First-principles data

Ga2SeS (R3m, No. 160) by PBEsol on HSE06 bands+SOC => hole mobility at 300 K (in the basal plane) 27.52 cm²/(V s), hole mobility at 300 K (along c) 183.2 cm²/(V s), hole mobility at 300 K (in the strained plane, on average) 27.52 cm²/(V s), hole mobility at 300 K (normal to the strained plane) 183.2 cm²/(V s)
AlScYN3 (P3m1, No. 156) by PBEsol on HSE06 bands+SOC => hole mobility at 300 K (in the basal plane) 231.4 cm²/(V s), hole mobility at 300 K (along c) 566.7 cm²/(V s), hole mobility at 300 K (along the stress) 231.4 cm²/(V s), hole mobility at 300 K (across the stress, on average) 399.1 cm²/(V s)
ZrS2 (zirconium disulfide) (R-3m, No. 166) by PBEsol on HSE06 bands+SOC => hole mobility at 300 K (in the basal plane) 10.64 cm²/(V s), hole mobility at 300 K (along c) 48.38 cm²/(V s), hole mobility at 300 K (in the strained plane, on average) 10.64 cm²/(V s), hole mobility at 300 K (normal to the strained plane) 48.38 cm²/(V s)
ZnGeN2 (I-42d) by PBEsol on HSE06 bands+SOC => hole mobility at 300 K (in the basal plane) 78.14 cm²/(V s), hole mobility at 300 K (along c) 132.2 cm²/(V s), hole mobility at 300 K (in the strained plane, on average) 78.14 cm²/(V s), hole mobility at 300 K (normal to the strained plane) 132.2 cm²/(V s)
wurtzite magnesium selenide (P63mc, No. 186) by PBEsol on HSE06 bands+SOC => hole mobility at 300 K (in the basal plane) 11.89 cm²/(V s), hole mobility at 300 K (along c) 29.38 cm²/(V s), hole mobility at 300 K (along the stress) 11.89 cm²/(V s), hole mobility at 300 K (across the stress, on average) 20.64 cm²/(V s)
InGaAl2N4 (I-4) by PBEsol on HSE06 bands+SOC => hole mobility at 300 K (in the basal plane) 25.50 cm²/(V s), hole mobility at 300 K (along c) 25.16 cm²/(V s), hole mobility at 300 K (in the strained plane, on average) 25.50 cm²/(V s), hole mobility at 300 K (normal to the strained plane) 25.16 cm²/(V s)
Al3NAs2 (I-4m2) by PBEsol on HSE06 bands+SOC => hole mobility at 300 K (in the basal plane) 293.2 cm²/(V s), hole mobility at 300 K (along c) 108.5 cm²/(V s), hole mobility at 300 K (along the stress) 293.2 cm²/(V s), hole mobility at 300 K (across the stress, on average) 200.8 cm²/(V s)
SiGe (P-4m2, No. 115) by PBEsol on HSE06 bands+SOC (remark: doubtful) => hole mobility at 300 K (in the basal plane) 1441 cm²/(V s), hole mobility at 300 K (along c) 1336 cm²/(V s), hole mobility at 300 K (along the stress) 1441 cm²/(V s), hole mobility at 300 K (across the stress, on average) 1389 cm²/(V s)
MgZnS2 (P-4m2) by PBEsol on HSE06 bands+SOC (remark: doubtful) => hole mobility at 300 K (in the basal plane) 19.81 cm²/(V s), hole mobility at 300 K (along c) 18.40 cm²/(V s), hole mobility at 300 K (in the strained plane, on average) 19.81 cm²/(V s), hole mobility at 300 K (normal to the strained plane) 18.40 cm²/(V s)
Ge2SeTe (R3m, No. 160) by PBEsol on HSE06 bands+SOC => hole mobility at 300 K (in the basal plane) 196.5 cm²/(V s), hole mobility at 300 K (along c) 117.1 cm²/(V s), hole mobility at 300 K (in the strained plane, on average) 196.5 cm²/(V s), hole mobility at 300 K (normal to the strained plane) 117.1 cm²/(V s)
InCdPSe (R3m, No. 160) by PBEsol on HSE06 bands+SOC => hole mobility at 300 K (in the basal plane) 126.0 cm²/(V s), hole mobility at 300 K (along c) 60.12 cm²/(V s), hole mobility at 300 K (along the stress) 60.12 cm²/(V s), hole mobility at 300 K (across the stress, on average) 126.0 cm²/(V s)